Calculated properties

* TiBr adsorbed on the Si-terminated C54 TiSi2(111) surface: rev-vdW-DF2 (remark: this method missed its lab check) formation energy (against Ti(s), HBr(g) and H2(g)) -2.45 eV
* amorphous InGaZnO4, O atom (bonded to 2 In and 1 Zn; 3.31 Å from the defect) at an O vacancy (charge 0; the missing O was bonded to 2 In and 1 Ga; nearest metals In at 1.4 Å, Ga at 1.7 Å, In at 2.2 Å, Ga at 3.7 Å and Ga at 3.7 Å): HSE06 on r2SCAN geometries (remark: such values missed their lab check; a learned potential made the glass) quadrupole coupling C_Q of ¹⁷O 5.22 MHz